DFT results

We ran r2SCAN shifted to the HSE06 gap+SOC on CsYTe2 in R-3m and found that its refractive index at 589 nm (across c) is 2.83 and its refractive index at 589 nm (along c) is 2.62.

We ran r²SCAN on Ge2 Ir1 K1 Pt1 in I4̄m2 and found that its states at the Fermi level is 0.21 per eV per atom.

We ran r²SCAN on Nb2VAu2 in I4/mmm and found that its states at Fermi level with spin-orbit coupling is 0.79 per eV per atom.

When In1 Mg2 Sb2 in P3̄m1 is calculated with r2SCAN+rVV10, the nearest neighbours (Mg–Sb) is 2.85 Å and the nearest neighbours (In–Sb) is 3.20 Å.

We ran r²SCAN on ordered MnCoNiIn₀.₅Ga₀.₅ in P4̄m2 (remark: metallic, and in good metals electrons carry most of the heat) and found that its bulk over shear modulus is 1.86, its longitudinal sound speed is 5.62 km/s, its transverse sound speed is 3.14 km/s, its mean sound speed is 3.50 km/s, its Debye temperature is 446 K and its minimum lattice thermal conductivity is 1.2 W/(m K).

We ran HSE on CuHgSeCl in Pbam and found that its calculated least direct gap is 1.57 eV, its calculated band gap with spin-orbit coupling is 1.58 eV and its calculated least direct gap with spin-orbit coupling is 1.58 eV.

When Br6 Ge1 Sn2 in P3̄m1 is calculated with r2SCAN+rVV10, the electrons per atom (filled shells, Sn 5s) is 2.0, the band centre from the valence band top (filled shells, Sn 5s) is -4.95 eV, the electrons per atom (filled shells, Sn 5p) is 1.5, the electrons per atom (filled shells, Ge 4s) is 2.0, the band centre from the valence band top (filled shells, Ge 4s) is -6.43 eV and the electrons per atom (filled shells, Ge 4p) is 1.6.

We ran r²SCAN on Hf2 N4 Sc1 Zr1 in P2/m and found that its elastic constant (C44) is 196 GPa, its elastic constant (C55) is 194 GPa, its elastic constant (C66) is 175 GPa, its elastic constant (C15) is -28.7 GPa, its elastic constant (C25) is 29.3 GPa and its elastic constant (C35) is -2.2 GPa.

When C₁₀H₁₂N₂O₃S in P1̄ is calculated with r2SCAN+rVV10, the mean electron mass is 9.20 electron masses.

We ran r²SCAN on Sc2Ni3PtGa2 in P3m1 and found that its states at the Fermi level per eV per atom of its element (Sc 3d) is 0.74, its states at the Fermi level per eV per atom of its element (Ni 3d) is 0.48, its states at the Fermi level per eV per atom of its element (Pt 5d) is 0.23, its states at the Fermi level per eV per atom of its element (Ga 4s) is 0.035 and its states at the Fermi level per eV per atom of its element (Ga 4p) is 0.72.

We ran r²SCAN on In1 La2 Ni4 Sn3 in P4̄m2 and found that its interband ε2 (0.5 eV) is 61, its interband ε2 (0.75 eV) is 26, its interband ε2 (1 eV) is 21, its interband ε2 (1.25 eV) is 16, its interband ε2 (1.5 eV) is 15 and its interband ε2 (2 eV) is 12.

When As2 Ti6 Zn1 in P6̄2m is calculated with r²SCAN, the absorption of a small sphere in water (400 to 700 nm) is 15 μm²/μm³ and the absorption of a small sphere in water (700 to 1350 nm) is 4.2 μm²/μm³.

When Ca2 O3 Sr1 in P3̄m1 is calculated with r²SCAN, the shear modulus is 71.9 GPa, the Young's modulus is 176 GPa, the Poisson ratio is 0.23, the density is 4.02 g/cm³, the hydrostatic bulk modulus is 108 GPa and the universal anisotropy index is 0.01.

We ran r²SCAN on K2 Mg1 Np1 O6 in Fm3̄m and found that its permittivity at 633 nm (ε1) is 5.1 and its permittivity at 633 nm (ε2) is 2.2.

When Cu1 Ga2 Pd6 in P4₂/mnm is calculated with r²SCAN, the energy of formation is -0.47 eV per atom.

When Co5 Ga1 Sc12 in Immm is calculated with r²SCAN, the bulk modulus is 75 GPa.

We ran r2SCAN+U on As2 Fe1 O4 in P4₂/mbc and found that its energy of formation is -1.42 eV per atom.

When C₄H₈N₂O in P2₁/c is calculated with r2SCAN+rVV10, the mean Bader basin volume (C) is 7.3 Å³, the mean Bader basin volume (H) is 5.6 Å³, the mean Bader basin volume (O) is 17.0 Å³ and the mean Bader basin volume (N) is 12.1 Å³.

When Cu1 Rb1 Te3 V1 in P2₁/m is calculated with r2SCAN+rVV10, the sizes of spin moments (with spin-orbit coupling, V) is 1.86 μB.

We ran r²SCAN on Ca1 O6 Sb1 V1 in P3̄1c and found that its shear modulus is 50.1 GPa, its Young's modulus is 131 GPa, its Poisson ratio is 0.31, its density is 4.52 g/cm³, its hydrostatic bulk modulus is 99.7 GPa and its universal anisotropy index is 1.2.

We ran r2SCAN+rVV10 on Am1 Cl6 Rb2 in I4/m and found that its electron density of states mass is 11 m_e, its effective density of conduction states at 300 K is 8.6e+20 per cm³, its distance to the next conduction band of its spin is 0.00 eV, its hole mass is 3.2 m_e, its hole density of states mass is 2.8 m_e and its effective density of valence states at 300 K is 1.1e+20 per cm³.

We ran r²SCAN on ZrTiPt in Amm2 and found that its states at the Fermi level is 0.91 per eV per atom.

When recoil-free γ-ray resonance absorption by tin-119 in F6 In1 Sc1 Sn1 in P3m1 is calculated with r2SCAN+rVV10, the isomer shift against CaSnO3 or SnO2 (Sn) is 3.69 mm/s, the quadrupole splitting (Sn) is 1.66 mm/s, the field gradient Vzz (Sn) is -20.0 ×10²¹ V/m² and the field gradient's asymmetry (Sn) is 0.00.

We ran r²SCAN on V4ZnInC2 in P-6m2 and found that its field gradient Vzz (Zn) is -7.09 ×10²¹ V/m², its field gradient's asymmetry (Zn) is 0.00, its quadrupole coupling size (Zn) is 20.9 MHz, its highest NQR line (Zn) is 6.28 MHz, its field gradient Vzz (In) is -19.5 ×10²¹ V/m² and its field gradient's asymmetry (In) is 0.00.